Task: estimate the MACE-MPA-0 (machine-learned potential) result for the neutral Xe$_\text{i}$ defect in CaCsN$_{3}$O$_{6}$ (No. 146) (44-atom cell, from the pure elements).
Answer: defect formation energy 2.45 eV

Q: What does r2SCAN+SOC give for a neutral Pt-on-Ge antisite in Zr6PtGe2 (P31m) (27-atom cell, from the pure elements) (remark: doubtful: it includes the strain energy of another functional's geometry)?
A: The defect formation energy is 0.55 eV.